| Formula | Space group | System | Theory | Result |
|---|---|---|---|---|
| ordered Sc0.5Al0.25Ga0.25N | P3m1, #156 | uniaxial strain ∥ [1-100]: -1.2% | DFT-PBEsol | atomic volume 12.5 Å^3/atom |
| GdLaBr6 | - | atomically thin sheet | DFT-PBE | mean nearest-neighbour (NN) spacing 2.863 Å; thickness excluding van der Waals radii 3.294 Å; cell length a 7.585 Å; mean bond length between the La site and its 6 nearest neighbours 2.961 Å |